We ran DFT (PBEsol) on PbSiGe3O9 in P-6c2 and found that its energy of formation is -1.87 eV per atom.
When RuLaAsO in P4/nmm, No. 129 is calculated with DFT-LDA (remark: doubtful: it includes the strain energy of another functional's geometry), the energy of formation is -2.05 eV per atom.
We ran r2SCAN+rVV10 on PdNiSb4 in P21/c and found that its energy of formation is -0.26 eV per atom.
When Au2Cs3Br in P4/mmm, No. 123 is calculated with HSE06 hybrid DFT, the energy of formation is -0.82 eV per atom.
We ran r2SCAN+D3(BJ) on GaIn3Se4 in P3m1, No. 156 and found that its energy of formation is -0.65 eV per atom.
We ran SevenNet-l3i5 (machine-learned potential) on AgAuCu2In8 in I4/mmm and found that its energy of formation is -0.07 eV per atom.
When VZrSb in I4/mmm, No. 139 is calculated with OFR2 (remark: doubtful: it includes the strain energy of another functional's geometry), the energy of formation is -0.50 eV per atom.
When NiMoTi4 in P4/mmm, No. 123 is calculated with DFT (PBEsol), the energy of formation is -0.16 eV per atom.
We ran GAM on RuPt8 in I4/mmm (remark: doubtful: it includes the strain energy of another functional's geometry) and found that its energy of formation is 0.05 eV per atom.
We ran PET-MAD-S 1.6 (machine-learned potential) on AlGa2N2P in P63mc, No. 186 and found that its energy of formation is -0.67 eV per atom.
When Sn2AlTi5 in I4/mcm, No. 140 is calculated with r2SCAN meta-GGA, the energy of formation is -0.42 eV per atom.
We ran r2SCAN meta-GGA on Cs2HgClBr3 in Immm and found that its energy of formation is -1.58 eV per atom.